First-principles data

When a surface Ir atom (bonded to 9 Ir, and to O of the adsorbate; 0.1 Å above the adsorbate-free surface's top heavy atom; one of 3 alike) beside intact adsorbed Ti(OiPr)4 on clean Ir(111) (at a coverage of 0.63/nm²) is calculated with r2SCAN ΔSCF on r2SCAN+rVV10 geometries (remark: its lab check passed, but had no case like this), the Ir 4f7/2 BE (vs. E_F, one-point calibration to experiment) is 60.64 eV, the Ir 4f7/2 CLS relative to the substrate component is -0.17 eV, the initial-state component of the Ir 4f7/2 binding energy shift with respect to the substrate line is -0.21 eV and the relaxation contribution to the Ir 4f7/2 chemical shift with respect to the substrate peak is 0.04 eV.